DFT results

Br6CaCsIn [P312, no. 149], (11-20) surface plane, 14.4 Å film
functional: mBEEF
remark: doubtful: it includes the strain energy of another functional's geometry
surface energy: 0.15 J m⁻²

O4TiV [P21/m, no. 11], (010) surface plane, 7.3 Å film
functional: r2SCAN
surface energy: 0.54 J m⁻²

Ga2MgPt2Zn2 [R-3m, no. 166], (11-20) surface plane, 6.5 Å film
functional: r2SCAN
surface energy: 1.12 J m⁻²

ScPdAuZn [F-43m], (110) surface, 11.3 Å film
functional: LDA
remark: doubtful: it includes the strain energy of another functional's geometry
surface energy: 1.69 J m⁻²

AlSiY [P-62m, no. 189], (10-10) surface plane, 12.1 Å film
functional: HSE06
remark: doubtful: it includes the strain energy of another functional's geometry
surface energy: 1.25 J m⁻²

C2NZr3 [P-3m1, no. 164], (10-10) surface plane, 5.7 Å film
functional: HSE06
remark: doubtful: it includes the strain energy of another functional's geometry
surface energy: 3.88 J m⁻²

Rb2CdCl2Br2 [I4/mmm], (001) surface, 8.4 Å film
functional: PBEsol
surface energy: 0.08 J m⁻²

InNa5O4 [Pmmn, no. 59], (010) surface plane, 7.6 Å film
functional: r²SCAN+D4
surface energy: 0.84 J m⁻²